Calculated properties

r2SCAN run on zirconium(IV) fluoride (ZrF₄) (P2₁/c), for T = 300 K finished: κ_L along a = 4.8 W/mK, κ_L,b = 4.5 W/mK, lattice thermal conductivity along the c axis = 3.6 W/mK
r2SCAN run on ordered Hf₀.₇₅Ti₀.₂₅O₂ (P1̄) finished: hole polaron binding energy (Fröhlich model) = 291 meV, Fröhlich polaron binding energy E_p (electron) = 516 meV